Computed values

crystal & symmetry & case & method & remark & ²⁷Al C$_{Q}$ [MHz] & spin density integrated over the atom's Voronoi cell [electrons] \\
\hline
theta-Al$_{2}$O$_{3}$ & C2/m & F$_{O}$–N$_{O}$ pair, charge -1, spin 1/2, on the O site with 3 Al at a mean 1.83 Å and the O site with 4 Al at a mean 1.93 Å, about C1 symmetry, nucleus: Al with 3 O at 1.77 to 1.80 Å and 1 F at 1.82 Å, with the most spin & DD-PBE0 on HSE06 geometries & this charge is never the stable one & 9.13 & 0.284 \\
wurtzite AlN & P63mc & Fe on Al's site, charge +1, spin 2, about C3v symmetry, nucleus: Al with 4 N at 1.89 Å, 5.01 Å from the atom with the most spin & PBEsol on HSE06 geometries & - & 0.48 & 0.001 \\